First-principles data

Task: estimate the DFT-HSE06 result for the (100) surface of CuSnIrS4 (space group Imma) (ending in half a plane of Sn over S, from the bulk band edges).
Answer: ionization energy 5.59 eV

Q: What does r2SCAN+U give for the (110) surface of MnSO4 (space group Cmcm) (ending in O over S and 2 O)?
A: The surface energy is 0.73 J/m2.

Task: estimate the r2SCAN with HSE06 band edges result for Co at the Sc position in YSc₃O₆ (space group P2₁/m) (site 2e at 0.17 0.25 0.59, in the growth that favours it most).
Answer: formation energy with Fermi level in mid gap 0.64 eV

Task: estimate the r2SCAN with HSE06 band edges result for interstitial Cu in As2O5 (space group P41212) (in equilibrium with the phases into which the crystal would decompose) (remark: further charges may be stable).
Answer: formation energy with Fermi level in mid gap 0.68 eV

Q: What does DFT-r2SCAN give for the (201̄) surface plane of Zr₅N₂ (space group C2/c) (terminated by 2 Zr over Zr)?
A: The work function is 4.19 eV.

Task: estimate the DFT-r2SCAN result for the (102) surface plane of LiPrO₂ (space group P2₁/c) (terminated by PrO over O).
Answer: outer atoms move out from slab middle (O) -0.40 Å and outer atoms move out from slab middle (Pr) -0.17 Å

Task: estimate the DFT-r2SCAN result for a dilute Se solute in Pu2C3-type Y₂C₃ (remark: it replaces C).
Answer: heat of solution at saturation 4.08 eV, change of volume 11.9 Å³ per solute atom and strongest binding with a neighbouring vacancy 4.08 eV

Q: What does DFT-HSE06 give for the (010) surface of AgHg2BS4 (space group Pmn21) (ending in S over Ag, from the bulk band edges)?
A: The electron affinity is 5.04 eV.